DFT results

Q: What does HSE06 give for orthorhombic NaSr2Ca2B3N6 (Fmmm)?
A: The mass density is 3.276 g/cm3, the average nearest-neighbor distance is 1.783 Å, the lattice parameter along the a axis is 7.378 Å, the lattice parameter b is 10.12 Å, the lattice parameter c is 10.72 Å and the ⟨d⟩ from the Ca site to its 6 NNs is 2.585 Å.

Task: estimate the r²SCAN result for tetragonal Sn5Se4Te (I4/mmm).
Answer: mass density 6.077 g/cm3, average nearest-neighbor distance 3.005 Å, lattice parameter along the a axis 4.315 Å, lattice parameter c 30.44 Å and ⟨d⟩ from the Sn site to its 6 NNs 3.049 Å

Task: estimate the r2SCAN+rVV10 result for BaIn2O4 (R-3m).
Answer: mass density 5.992 g/cm3, average nearest-neighbor distance 2.119 Å, lattice parameter along the a axis 3.843 Å, lattice parameter c 28.02 Å and ⟨d⟩ from the Ba site to its 6 NNs 2.632 Å

Q: What does HSE06 give for rhombohedral CdLa2MnO6 (R3) (71% unlike-species pairs, R3 ordering)?
A: The mass density is 6.619 g/cm3 and the average nearest-neighbor distance is 2.038 Å.

Task: estimate the r²SCAN result for tetragonal NiW8 (I4/mmm).
Answer: mass density 18.23 g/cm3, average nearest-neighbor distance 2.691 Å, lattice parameter along the a axis 9.351 Å, lattice parameter c 3.186 Å and ⟨d⟩ from the Ni site to its 8 NNs 2.684 Å

Q: What does PBEsol give for trigonal MgHg3SSe3 (P3m1)?
A: The mass density is 6.776 g/cm3, the average nearest-neighbor distance is 2.590 Å, the lattice parameter along the a axis is 4.270 Å, the lattice parameter c is 13.89 Å and the ⟨d⟩ from the Hg site to its 4 NNs is 2.623 Å.

Q: What does PBEsol give for monoclinic KAlSe2 (C2/c)?
A: The mass density is 3.176 g/cm3, the average nearest-neighbor distance is 2.633 Å, the lattice parameter along the a axis is 8.040 Å, the lattice parameter b is 11.00 Å, the lattice parameter c is 6.070 Å and the lattice angle β of the conventional cell is 119.2 degrees.

Task: estimate the PBEsol result for orthorhombic MoTlOF2 (Imma) (C2/m ordered phase).
Answer: mass density 8.202 g/cm3, average nearest-neighbor distance 2.199 Å, lattice parameter along the a axis 5.716 Å, lattice parameter b 8.776 Å and lattice parameter c 5.720 Å